{"formula": "Ag1 Au1 Sn2", "sg": "P4/mmm, tetragonal", "xc": "HSEsol", "volume [Å³/atom]": 21}
{"formula": "Sr3Bi2O8", "sg": "R-3m", "xc": "HSE06 hybrid DFT", "volume [Å³/atom]": 17}
{"formula": "RbCa2BO3Br2", "sg": "R32", "xc": "DFT-LDA", "volume [Å³/atom]": 28}
{"formula": "KMg4As3", "sg": "P4/mmm", "xc": "PET-MAD-S 1.6+D3(BJ) (machine-learned potential)", "volume [Å³/atom]": 25}